Calculated properties

## surface-hydroxylated hexagonal La2O3(0001) with a rearranged, OH-bearing structure, after adsorption of 1.7 × 10¹⁴ HF molecules/cm², reaction HF(g) → HF(surface, split or whole), 1.20 nm² surface cell
r2SCAN+rVV10 results
remark: not checked against measurements; a rebuilt layer, which a real surface needn't reach
mean ΔE_rxn from zero up to this coverage: -1.99 eV
interval-averaged reaction energy (coverage from 0.8/nm² to the current coverage): -1.89 eV

## SiH3Cl adspecies on the Si termination of NbSi2(10-12)
rev-vdW-DF2 results
remark: this method missed its lab check on binding energies; some starts fell apart, so it may be short-lived
ΔG of adsorption at 200 °C and a pressure of 10 Pa, harmonic adsorbate model: 0.21 eV
ΔG of adsorption at 300 °C and a pressure of 10 Pa, harmonic adsorbate model: 0.46 eV
ΔG of adsorption at 400 °C and a pressure of 10 Pa, harmonic adsorbate model: 0.71 eV

## C on Sb's site in free-standing monolayer antimonene (buckled honeycomb)
r2SCAN+rVV10 results
q at E_F = E_VBM + E_g/2: 0.00 e

## Si3Ge:P (space group P-4m2, 4.17% of Si sites, [P] = 1.5×10²¹ cm⁻³), ordered alloy, periodic array of neutral dopants, site beside 4 Si, at the undoped r2SCAN lattice, site symmetry -42m, no spin-orbit coupling
r2SCAN meta-GGA results
remark: not checked against measurements; another form is close in energy, and other methods may prefer it; the sampled k-points may miss some valleys
ε_F − ε_c for the undoped host with a jellium background at matched electron concentration: 0.534 eV

## hydrogen interstitial defect in a-Ga-Zn-O, Ga/Zn = 5/1, number of atoms: 174, sample index: 6, Fermi level: CBM, reference: ½H2
HSE06 hybrid DFT results
remark: a learned potential made the glass; not checked against measurements
ΔE_f of the most stable configuration among the sites, q = +1: -0.82 eV
minimum E_form over sites (q = -1, non-hydride structures omitted at q = -1): 0.12 eV

## gaseous Ru(NH2)⁻, triplet, anion of: amidoruthenium
B2GP-PLYP-D3(BJ)//ωB97X-D3(BJ) results
remark: a ground state's spin is unsure
electronic energy of the quintet relative to the triplet: -0.04 eV

## the gas-phase reaction InMe2(tBu) → InMe2 + tBu
PBE0-D3(BJ) results
remark: not checked against measurements
BDE_298: 197.2 kJ mol⁻¹
reaction entropy at a temperature of 298 K and a pressure of 1 bar: 174 J/(mol K)

## Cu2O(100) with a bridging OH density of 5.6 nm⁻², as a model of the native oxide on Cu, bis(ethylcyclopentadienyl)ruthenium adsorbed on a full inhibitor layer of butylphosphonic acid (bound by BuPO3H2 + OH* → PC4H10O3* + H2O; 5.6 per nm²), 1.43 nm² supercell
HSE06-D3(BJ)//r2SCAN+rVV10 results
remark: not checked against measurements; crowded by its periodic images
molecular E_ads, negative for exothermic adsorption: -0.52 eV

## amorphous In-Ga-Zn oxide (In:Ga:Zn = 1:1:2), Zn atom (bonded to 4 O at 1.93 to 2.09 Å), defect-free, quenched sample 2
HSE06 on r2SCAN geometries results
remark: such values missed their lab check; a learned potential made the glass; the sign means little, as η is near 1
⁶⁷Zn quadrupole coupling constant (C_Q): -16.0 MHz

## gas-phase dissociative electron attachment e⁻ + GeEt2Cl2 → GeEt2Cl + Cl⁻
PBE0-D3(BJ)//ωB97X-D3(BJ) results
remark: not checked against measurements
thermochemical threshold at 0 K: 0.74 eV

## amorphous In-Zn oxide (In:Zn = 1:1), O atom (bonded to 4 Zn; 3.41 Å from the defect) at interstitial H (charge +1; as a hydroxyl; nearest metals Zn at 2.4 Å, In at 2.5 Å, Zn at 2.6 Å, In at 2.6 Å and In at 2.7 Å)
r2SCAN meta-GGA results
remark: not checked against measurements; a learned potential made the glass; without the cell's charged background, about 0.2 eV higher per unit of positive charge; with the core hole its sign may differ
initial-state contribution to the O 1s binding energy shift from the average over O atoms in the defect-free film: 0.27 eV
initial-state O 1s core-level binding energy shift relative to the same atom in the defect-free structure: -0.05 eV

## amorphous oxide with a metal composition of In:Ga:Zn = 2:1:2, O atom (bonded to 1 In, 2 Ga and 1 Zn at 1.84 to 2.32 Å), sample 2, generated by quenching, no defect introduced
LAK on r2SCAN geometries results
remark: such values missed their lab check; a learned potential made the glass
¹⁷O quadrupolar coupling constant C_Q: 2.30 MHz

## gas-phase dissociative ionization e⁻ + SiEt → Si⁺ + C2H5 + 2 e⁻
PBE0-D3(BJ)//ωB97X-D3(BJ) results
remark: not checked against measurements
thermochemical threshold at 0 K: 10.96 eV

## amorphous In-Ga-Zn oxide (In:Ga:Zn = 10:1:1), O atom (bonded to 3 In and 1 Zn; 3.32 Å from the defect) at an O vacancy holding one H (charge +1; as H on metal; the missing O was bonded to 2 In and 1 Ga; nearest metals Ga at 2.0 Å, In at 2.4 Å, In at 2.7 Å, In at 3.1 Å and In at 3.3 Å)
r2SCAN meta-GGA results
remark: not checked against measurements; a learned potential made the glass; without the cell's charged background, about 0.2 eV higher per unit of positive charge; with the core hole its sign may differ
initial-state contribution to the O 1s binding energy shift from the average over O atoms in the defect-free film: 0.19 eV
initial-state O 1s core-level binding energy shift relative to the same atom in the defect-free structure: 0.16 eV

## monoclinic ZrO2 (P21/c), interstitial Zr, charge +1, spin 1/2, about C1 symmetry, nucleus: Zr with 7 O at 2.05 to 2.28 Å, 5.32 Å from the atom with the most spin
r2SCAN on HSE06 geometries results
remark: not checked against measurements
quadrupolar coupling constant of ⁹¹Zr: -27.0 MHz

## Mo/N-terminated β-Mo2N(001) with adsorbed MoN(PF3)2
rev-vdW-DF2 results
remark: this method missed its lab check
energy of formation from Mo(s), HF(g), PH3(g), NH3(g) and H2(g): -4.47 eV

## the gas-phase ligand exchange Ir(acac)(CO)2 + SiH2I2 → IrI(CO)2 + SiH2IOC(CH3)(CHC(CH3)(O)), acac: acetylacetonate
PBE0-D3(BJ)//ωB97X-D3(BJ) results
remark: not checked against measurements
singlet TS enthalpy at 298 K with respect to the isolated reactants (step 1 of 2): 67.0 kJ mol⁻¹

## amorphous InGaZnO4 of low density (5.53 g/cm³), Zn atom (bonded to 4 O; 3.98 Å from the defect) at an O vacancy (charge 0; the missing O was bonded to 2 In and 1 Ga; nearest metals In at 1.9 Å, In at 2.0 Å, Ga at 2.9 Å, Zn at 3.9 Å and Zn at 4.0 Å)
r2SCAN meta-GGA results
remark: not checked against measurements; a learned potential made the glass; with the core hole its sign may differ
initial-state contribution to the Zn 1s binding energy shift from the average over Zn atoms in the defect-free film: 0.22 eV
initial-state Zn 1s core-level binding energy shift relative to the same atom in the defect-free structure: -0.02 eV

## GaN, F(i) center
DD-RSH-CAM results
d_NN(F–N) at q = +1: 1.46 Å
d_NN(F–Ga) at q = 0: 1.87 Å
d_NN(F–Ga) at q = -1: 1.97 Å

## hydroxylated α-cristobalite SiO2(101) with 4.9 single silanols per nm², etch step (*O)3Si(OH) + HCl(g) + H2O(g) → (*O)3SiCl + H2O(g) + H2O(g) (HCl replacing OH, with H2O as the proton's relay), 1.63 nm² surface cell
ωB97M-V//r2SCAN+rVV10 results
remark: not checked against measurements
total co-adsorption energy of the two molecules in the initial state, negative for binding: -1.08 eV
reaction energy ΔE = E(separated products) − E(separated reactants): 0.19 eV
ΔE_rxn (separated reactants → adsorbed products, before desorption): -0.29 eV
total desorption energy of both gaseous products: 0.48 eV

## SiFI* → SiF* + I* on C49 TiSi2(021) (Si-terminated, a < c < b setting)
optB88-vdW//rev-vdW-DF2 results
remark: the same calculation in rev-vdW-DF2 missed its lab check; the saddle has no imaginary mode on a rigid slab; the surface itself rearranges; the barrier may be too low, as DFT didn't follow the whole path
forward activation barrier from the adsorbed reactant: 0.12 eV

## atomic Cl adsorbed on 4H-SiC(000-1), with one H on each top C atom, coverage of 1.02 × 10¹⁴ cm⁻²
r2SCAN+rVV10 results
remark: the gap nearly closes, so it's sensitive to the cell and method
nonlocal dispersion contribution to the adsorption energy: -0.10 eV
ΔZPVE upon adsorption: 0.01 eV
highest normal-mode wavenumber of the adsorbate in the harmonic approximation: 111 cm^-1

## Hf(0001)
RPBE results
remark: the slab's magnetism may be an artefact
work function: 4.19 eV

## Zr2Si (#140)
TASK results
remark: not checked against measurements
combined area of the spin-up and spin-down Fermi surfaces: 15.8 Å⁻²
v_F (Fermi-surface average): 5.43 ×10⁵ m/s
N(E_F): 0.404 states/(eV atom)

## HfO2 (#14), baddeleyite phase, a < b < c, β = 100°, uniaxial compression along [100], all other stress components relaxed
r2SCAN meta-GGA results
lowest vibrational frequency of a small supercell strained 10% in compression (rigid translations removed, imaginary shown as negative): 2.20 THz

## the aqueous cleavage of the Si-N bond of Si(NHSiH3)2F-NHSiH3 (a cluster model of silicon nitride) by F⁻ with NH4⁺, 3 further explicit waters, etchant at 1 mol/L, its parts already together, associative path
PBE0-D3(BJ)/SMD//B3LYP-D4 results
remark: this method missed its lab check; ωB97M-V's Si-N barriers are far below those from measured etch rates
Δ‡G at 25 °C (greatest increase from the reactants or any preceding local minimum): 48.0 kJ mol⁻¹
log₁₀(k_TST/s⁻¹) per bond (25 °C, [preassociated etchant] = 1 M): 4.4

## V_O defect in a stack of a-ZrO2 sandwiched between Pt(111) electrodes, d = 2.1 Å from the electrode's outermost plane, interface 2, 1 Pt + 3 Zr coordination, 9.9×10¹³ cm^-2
HSE06 hybrid DFT results
remark: one site in one model; includes a wider rearrangement of the stack; run without spin; only its sign was checked against measurements
electron injection barrier shift (positive = EWF increase): -0.17 eV

## cubic Y2O3 (Ia-3), F on O's site, charge 0, spin 1/2, about C1 symmetry, nucleus: Y with 6 O at 2.24 to 2.37 Å, 3.67 Å from the atom with the most spin
PBEsol on HSE06 geometries results
remark: hardly checked against measurements for such a metal; this charge is never the stable one; the orbital term is left out, and may be large; the isotropic part lacks core polarization
isotropic part of the ⁸⁹Y hyperfine tensor: -22.4 MHz
anisotropic ⁸⁹Y hyperfine parameter b (A∥ = a + 2b): -2.49 MHz

## HfZrO4 (Pc), Mg on Hf's site, polar orthorhombic phase, Hf and Zr in alternate (001) planes, charge -1, spin 1/2, about C1 symmetry, nucleus: Zr with 7 O at 2.01 to 2.28 Å, 2.28 Å from the atom with the most spin
DD-PBE0 on HSE06 geometries results
remark: the isotropic part is numerically unsure by about 3 MHz; the isotropic part lacks core polarization
a_iso(⁹¹Zr): 8.39 MHz

## amorphous oxide with a metal composition of In:Ga:Zn = 3:1:2, O atom (neighbours In at 2.08 Å (which has 6 O), In at 2.08 Å (5 O), In at 2.21 Å (6 O)), quenched sample #3, defects: none, rearranged to lower energy, broadening: 1 eV, energy calibration: measured ZnO peak
r2SCAN with half a core hole results
remark: not checked against measurements; a learned potential made the glass
O K-edge XAS peak cross-section (1st of 4 peaks): 0.91 Mb
O K-edge XANES peak height (absolute cross section, 2nd of 4 peaks): 0.80 Mb
O K-edge NEXAFS cross section at the 3rd of 4 maxima: 0.78 Mb
O K-edge absorption cross section at the 4th of 4 peaks: 0.79 Mb

## gaseous BMeI⁺, singlet, cation of: iodo(methyl)boron
ωB97X-D3(BJ) results
R_B–C: 1.488 Å
R_B–I: 1.959 Å
C–B–I interatomic angle: 180 degrees

## wurtzite ZnO (P63mc), Li migration by the vacancy mechanism, path: the lowest for long-range travel within one plane, on Zn's site, paired with a vacancy of Zn, charge -3
DFT (PBEsol) results
remark: the pair may not be bound; a rival form or path lies close; not checked against measurements
migration volume (positive if pressure raises the barrier): -4.5 Å^3
dE_m/dε for in-plane biaxial strain, (001) plane (ε > 0 in tension): 61 meV/%
min. dE_m/dε over orientations (uniaxial stress ∥ [100], tensile ε > 0): -18 meV/%
highest change in migration barrier per unit tensile strain over all orientations, uniaxial stress along [100]: 66 meV/%